We ran DFT-r2SCAN on the rhombohedral CdZnO2 (11-20) surface (space group R3m) (6.9 Å thick) and found that its electron affinity is 4.64 eV.
We ran HSE06@PBE on an atomically thin sheet of tetragonal ZnCd3Se4 (space group I-42m) (2-layer stack) and found that its electron affinity is 4.22 eV.
We ran revPBE on the monoclinic In3AlP4 (010) surface (space group Cm) (6.2 Å thick) and found that its electron affinity is 4.44 eV.
When the (010) surface of HfTiO4 (space group Pc) (15.0 Å film) is calculated with DFT-PBEsol, the electron affinity is 4.58 eV.
When the (11-20) surface of Al2PAs (space group R3m) (6.0 Å film) is calculated with DFT (LDA), the electron affinity is 5.31 eV.
We ran DFT-PBEsol on the trigonal SrCd2As2 (10-11) surface (space group P-3m1) (6.8 Å thick) and found that its electron affinity is 3.21 eV.
We ran DFT-PBEsol on the CsCl-type CsH (110) surface (space group Pm-3m) (13.6 Å thick) and found that its electron affinity is 0.69 eV.
When an atomically thin sheet of rhombohedral In2SeS (space group R3m) (1-layer-thick film) is calculated with r²SCAN+D3(BJ) (remark: doubtful), the electron affinity is 4.27 eV.
When the rocksalt PbTe (001) surface (space group Fm-3m) (9.6 Å thick) is calculated with HSE06@PBE, the electron affinity is 3.53 eV. Measurements on PbTe (cubic, Fm-3m) find an electron affinity of 4.6 eV (298 K).
We ran DFT-r2SCAN on the tetragonal NaLiGa2Te4 (100) surface (space group I-4) (13.5 Å thick) and found that its electron affinity is 3.70 eV.
When the rhombohedral LiGaAsI (11-20) surface (space group R3m) (10.4 Å thick) is calculated with DFT-r2SCAN, the electron affinity is 3.90 eV.
When the CuPt-ordered GaAlAs2 (11-20) surface (space group R3m) (10.1 Å thick) is calculated with DFT-PBE, the electron affinity is 4.30 eV.
When the trigonal Cd2SSe (11-20) surface (space group P3m1) (6.3 Å thick) is calculated with AM05, the electron affinity is 3.86 eV.
When the orthorhombic GeSiO4 (010) surface (space group Cmmm) (15.3 Å thick) is calculated with DFT-PBE, the electron affinity is 5.91 eV.
When an atomically thin sheet of monoclinic W2MoS6 (space group Cm) (2-layer stack) is calculated with DFT-PBE (remark: doubtful), the electron affinity is 3.95 eV.
When the CuPt-type InAlP2 (11-20) surface (8.1 Å thick) is calculated with DFT-PBE, the electron affinity is 4.02 eV.